optB88-vdW on rev-vdW-DF2 geometries run on pristine (111) facet of Au, ordered monolayer of the carboxylic acid C12H24O3 (R-COOH → RCOO* + ½ H2, R = 11-hydroxyundecyl), grafting density 5.49 molecules/nm², 2 per simulation cell (remark: not checked against measurements; noisy by about 0.05 eV; without the herringbone reconstruction) finished: bare-surface work function Φ0 = 5.49 eV